Simulation summary

Within r²SCAN, ScThGe (112) [I4/mmm] is found to have a surface energy of 1.22 J/m2.

Pt₂CsP₂ (001) [C2/m] was studied in r²SCAN, where its surface energy equals 0.33 J/m2.

Within PBE, BePt (001) [P4/mmm] is found to have a surface energy of 1.61 J/m2.

thallium(III) chloride (001) [C2/m] was studied in r2SCAN+rVV10, where its surface energy equals 0.09 J/m2.

BiBa₃BO₃ (001) [P4̄2₁m] was studied in r2SCAN+rVV10, where its surface energy equals 0.48 J/m2.

Within r2SCAN+rVV10, the (102) surface of NiS2 [C2/c] (no spin) is found to have a surface energy of 0.72 J/m2.

Pd₂SrAs₂ (114) [I4/mmm] was studied in r²SCAN, where its surface energy equals 0.75 J/m2.

Within rev-vdW-DF2, the (0001) surface of 2H-SnS2 [P-3m1] is found to have a surface energy of 0.14 J/m2.